Simulation summary

UCdO4 (R-3m), Ag substituting for Cd, 1 in 4
functional: RS-DDH
remark: doubtful
computed largest Eg near the Fermi energy: 1.826 eV

ScAl2N3 (Cm)
functional: CAM-B3LYP
computed largest Eg near the Fermi energy: 7.986 eV
computed E_LUMO − E_HOMO: 7.986 eV

Zn8AgSe9 (Cm, no. 8), middle pair
functional: PBEsol
computed largest Eg near the Fermi energy: 1.068 eV
computed E_LUMO − E_HOMO: 0.000 eV

BaScCuSe3 (Cmcm, no. 63), Pb on the Cu site (Pb_{Cu}), 25% Pb
functional: HSE06
computed largest Eg near the Fermi energy: 1.060 eV
computed E_LUMO − E_HOMO: 0.000 eV